bilayer of HfSSe (S-Hf-Se from the bottom) on HfSe2 in AbC AcB stacking, site order bottom to top, uppercase = anion, coherently strained layers by HSE06 on r2SCAN+rVV10 geometries (remark: not checked against measurements) -> calculated electronic band gap 1.15 eV
Se-for-anion substituted Pca21 Hf0.5Zr0.5O2, 6.25% of the anion sites, zero pressure, single Hf16Zr16O60Se4 SQS realization, uniform (no nucleation or domain walls) switching via Pbcm with through-plane O displacement past the cations by HSE06 on r2SCAN+rVV10 geometries -> calculated electronic band gap (at the transition state) 2.82 eV
perovskite SrTiO3 with 1 Ca for Sr and 1 Hf for Ti in 8 formula units, one quasi-random cell, stress-free, space group P1 by DD-PBE0 on r2SCAN+rVV10 geometries (remark: not checked against measurements) -> calculated electronic band gap 3.76 eV
zincblende ZnO with 33.3% Mn cation substitution, zero pressure, one Zn32Mn16O48 SQS by HSE06 on r2SCAN+rVV10 geometries (remark: this method missed its lab check; an electronic state is unsure; a structure has almost no gap, so the k-mesh may be too coarse) -> calculated electronic band gap (counting any defect levels) 0.94 eV
ZrO2 (polar orthorhombic Pca2₁) doped with Zn on 3.12% of the cation sublattice and charge-balanced by vacancies on 1.56% of O sites, (001) layer, +2% biaxial strain, one quasi-random Zr31ZnO63 structure, lowest polarization-inversion path found with no constraint on the path, 32 formula units by HSE06 on r2SCAN+rVV10 geometries -> calculated electronic band gap (at the transition state) 5.21 eV
perovskite-type KTaO3 in which niobium replaces 4 of the tantalum atoms in 8 formula units, one SQS, stress-free, space group Cc by GGA-PBEsol (remark: not checked against measurements) -> calculated electronic band gap 2.06 eV
PtSSe on SnS2 with the S plane at the interface (S-Pt-Se upward), AbC BcA stacking, site order bottom to top, uppercase = anion, coherently strained layers by HSE06 on r2SCAN+rVV10 geometries (remark: not checked against measurements) -> calculated electronic band gap 1.80 eV
wurtzite BeO doped with 41.7% Zn on the cation sites, zero pressure, one Be28Zn20O48 SQS by HSE06 on r2SCAN+rVV10 geometries (remark: this method missed its lab check) -> calculated electronic band gap (counting any defect levels) 4.87 eV